A Cl atom (bonded to 3 Rh of the surface; one of 2 alike) of the adsorbed product of the step MoO2Cl* → MoO2* + Cl* (earlier: MoO2Cl2 dissociates at its bond to Cl) on bare Rh(111) (coverage 1.01 per nm²) was studied in r2SCAN+rVV10 (remark: the product may have lower forms), where its shortest Cl–Rh bond length to the surface equals 2.41 angstrom, its longest Cl–Rh bond length to the surface equals 2.44 angstrom and its Δz above the uppermost heavy atom of the adsorbate-free surface equals 1.9 angstrom.